Simulation summary

r²SCAN+rVV10 predicts that the reaction MoCl5 → MoCl4* + Cl* at a full inhibitor layer of phenylphosphonic acid (bound by PhPO3H2 + OH* → PC6H6O3* + H2O; 3.6 per nm²), less one molecule per cell, on a-Al$_2$O$_3$ (7.2 OH/nm²) (1.11 nm² cell) (remark: an unconfirmed saddle; one patch of a glass that a learned potential made; the reference layer relaxed to a lower form; the slab has a lower form) has a Bader net atomic charge of the reacting Al at the saddle point of 2.57 e, a Bader net atomic charge of the reacting O at the saddle point of -1.29 e, a Bader net atomic charge of the reacting Mo at the saddle point of 2.21 e and a Bader net atomic charge of the reacting Cl at the saddle point of -0.62 e.